orthorhombic RhCu (Cmmm) by GGA-PBEsol -> density of states within about 0.2 eV of the Fermi energy 1.270 states/eV per atom, mean magnitude of the group velocity on the Fermi surface 3.476 10⁵ m/s
orthorhombic ZrTi2VC4 (Pmmm), (001) in-plane biaxial strain of -3.6% by PBE+SOC -> density of states within about 0.2 eV of the Fermi energy 0.306 states/eV per atom
L12 Cu3Ag (Pm-3m), (001) in-plane biaxial strain of -1% by TPSS -> density of states within about 0.2 eV of the Fermi energy 0.275 states/eV per atom, ΔE vs. the undeformed cell 2.165 meV per atom, mean in-plane stress σ_∥ (positive = tensile) -1.767 GPa
tetragonal CaFeCO2 (P4/mmm), same cell size and shape as SrFeCO2 by vdW-DF-C09 -> density of states within about 0.2 eV of the Fermi energy 0.363 states/eV per atom, electron spin polarization in an energy window around E_F -11.18 %, maximum local spin moment 1.944 μB